Simulation summary

Crystal & Symmetry & System & Method & Remark & Result \\
\hline
IrNi2Si & Fmmm & 193Ir Mössbauer parameters & r²SCAN & - & quadrupole splitting ΔEQ of Ir -1.28 mm/s; Vzz(Ir) -7.92 ×10²¹ V/m²; quadrupole asymmetry parameter for iridium 0.56 \\
V2RuKO8 & C2/m & - & r2SCAN shifted to the HSE06 gap & - & computed blueshift of the absorption onset from the bandgap 0.01 eV; E_onset (direct absorption, α = 10/μm) 2.58 eV; direct contribution to the absorption coefficient at 589 nm 0.00 per μm; maximum theoretical PV efficiency for a 0.5-micrometer-thick absorber (direct absorption only) 16.1 % \\
NbAgAu & P4/nmm & 197Au Mössbauer spectrum & r²SCAN & - & quadrupole splitting ΔEQ of Au -0.68 mm/s; Vzz(Au) -6.39 ×10²¹ V/m²; quadrupole asymmetry parameter for gold 0.00 \\
GaNi9Mn2 & P4/mmm & - & r2SCAN + spin-orbit coupling & - & MAE density -0.12 MJ/m³; magnetic anisotropy ΔE -0.0096 meV per magnetic atom \\
CrSbS4 & C2/m & - & r²SCAN & - & critical temperature for antiferromagnetic order 109 K; width of the magnon spectrum 52 meV \\
C2/m CoGe(001) on top of P-4m2 AlInP2(001) [zincblende (100)] & - & - & r2SCAN+rVV10 & - & interface dipole potential step ΔV -0.07 eV \\
In0.3125Al0.6875As0.125Sb0.875/AlAs0.4375Sb0.5625 heterostructure, strained to InAs (001) & - & - & HSE06 + spin-orbit coupling & - & CBM of AlAs0.4375Sb0.5625 relative to In0.3125Al0.6875As0.125Sb0.875 -0.243 eV \\
GaIrNi2 & P4/mmm & - & r2SCAN + spin-orbit coupling & - & MAE density 2.07 MJ/m³; magnetic anisotropy ΔE 0.32 meV per magnetic atom; μ₀H_a 20 T; hardness parameter κ 6.32; theoretical maximum energy product 13 kJ/m³ \\
Pna2_1 BiInO3(110) with a P4_2/nmc HfO2(001) overlayer & - & - & r2SCAN+rVV10 with HSE06 band edges & this method missed its lab check & CBM of HfO2 relative to BiInO3 1.81 eV \\
C (carbon) & Fd-3m & Cl_i migration, diamond-cubic, q=-1 & r²SCAN & only the highest hops were relaxed with spin polarisation & energy barrier for migration in at least the [0 1 0] direction 2.38 eV \\
Ca6CoC2N7 & P2_12_12 & at T = 300 K & r²SCAN & - & median vg of heat-carrying phonons along the κ_max direction 2.1 km/s \\
AuPt3Sr2Ge4 & P-4m2 & - & r²SCAN & - & Vzz(Au) 7.58 ×10²¹ V/m²; quadrupole asymmetry parameter for gold 0.00 \\
V2CrAlO6 & R3 & - & r2SCAN + spin-orbit coupling & - & MAE density -0.35 MJ/m³; magnetic anisotropy ΔE -0.069 meV per magnetic atom \\
Ga2Cu2Se3S & C2 & - & r²SCAN & - & Cu RMS displacement per axis at 298 K 0.123 angstrom; Ga RMS displacement per axis at 298 K 0.095 angstrom; Se RMS displacement per axis at 298 K 0.092 angstrom; S RMS displacement per axis at 298 K 0.092 angstrom \\
La3IrIn5 & P-62m & 193Ir Mössbauer spectrum & r²SCAN & - & quadrupole splitting ΔEQ of Ir -0.90 mm/s; Vzz(Ir) -5.85 ×10²¹ V/m²; quadrupole asymmetry parameter for iridium 0.00 \\
La3Ba4F17 & P1 & Y_Ba center, Wyckoff site 1a, (x, y, z) = (0.43, 0.84, 0.7), atomic chemical potentials minimizing the defect formation energy & r2SCAN with HSE06 band edges & - & E_f(q = 0, EF = E_VBM) 1.26 eV \\
La12GeSi5 & Immm & - & r²SCAN & - & Vzz(Ge) 7.58 ×10²¹ V/m²; quadrupole asymmetry parameter for germanium 0.40; magnitude of the Ge quadrupole coupling constant 35.9 MHz; highest NQR transition frequency for Ge 5.91 MHz \\
AgPt3B & R-3m & - & r²SCAN & - & Vzz(Pt) -8.26 ×10²¹ V/m²; quadrupole asymmetry parameter for platinum 0.04 \\
Pt3La3Ca & R-3 & - & r²SCAN & - & quadrupole asymmetry parameter for lanthanum 0.78 \\
TiGdNaO4 & P4/nmm & - & r2SCAN + spin-orbit coupling & - & MAE density -0.61 MJ/m³; magnetic anisotropy ΔE -0.34 meV per magnetic atom \\
SnTi9O20 & C2/m & neutral V_Ti center, 4i, frac. coords. 0.4 0 0.91, μ_Ti at the Ti-rich limit & r²SCAN & - & defect formation enthalpy ΔHf 13.5 eV \\
YVO3 & P21/c & - & r2SCAN+U & - & splitting between the top valence band and the next same-spin band 0.03 eV \\
Sr2GeO4 & P21/c & holes & HSE06 + spin-orbit coupling & The holes are so heavy that they may hop rather than move in bands, which the calculation assumes & maximum PF/τ at 900 K 8.4 ×10¹⁰ W/(m K² s) \\
ZnMn2O4 & I41/a & - & r2SCAN + spin-orbit coupling & - & Mn orbital magnetic moment (spin quantization axis along c) 0.001 μ_B; μ_orb of Mn (spins ∥ a) -0.013 μ_B \\
Al5Pt2La & Immm & - & r²SCAN & - & Vzz(Pt) 2.06 ×10²¹ V/m²; quadrupole asymmetry parameter for platinum 0.03 \\
MoWCrO6 & P-31c & - & r2SCAN + spin-orbit coupling & - & MAE density -0.59 MJ/m³; magnetic anisotropy ΔE -0.19 meV per magnetic atom \\
AuPd5Fe4 & P4/mmm & - & r2SCAN + spin-orbit coupling & - & MAE density -0.027 MJ/m³; magnetic anisotropy ΔE -0.0060 meV per magnetic atom \\
CuSr8N2 & C2/m & - & r2SCAN+rVV10 & - & total magnetic moment per atom 0.0 μ_B/atom \\
IrMnS3 & R-3 & 193Ir Mössbauer parameters & r²SCAN & - & quadrupole splitting ΔEQ of Ir 0.58 mm/s; Vzz(Ir) 3.75 ×10²¹ V/m²; quadrupole asymmetry parameter for iridium 0.00 \\
zircon-type calcium chromate(VI) & - & V_O center & r2SCAN with HSE06 band edges & further charges may be stable & unpaired-spin count for q = +2 0.00 \\
I-42m Cu2HgSiTe4(110) on top of P3_221 SiO2(01-11) & - & - & r2SCAN+rVV10 & - & work of separation 0.19 J/m2; minimum distance across the interface d_min 3.29 angstrom; interface dipole potential step ΔV 0.37 eV \\
P6_3/mmc AgCoO2(0001) on top of R-3c InF3(01-12) & - & - & r2SCAN+rVV10 & - & interface dipole potential step ΔV -1.54 eV \\